First-principles data

## L12 TaCo3 (space group Pm-3m)
rev-vdW-DF2 results
ΔH_f: -0.28 eV per atom

## InGa3Te2S2 (space group P3m1)
optPBE-vdW results
lowest zone-centre optic mode frequency (negative when imaginary): 18.94 cm⁻¹